According to r2SCAN, a neutral platinum-on-aluminum antisite defect (Pt(Al)) (site 3 of 3) in Al5Ni3Pt2 (P4/mmm, #123) (40-atom cell) has an electronic density of states near the Fermi level (within about 0.4 eV) of 0.422 states/eV per atom.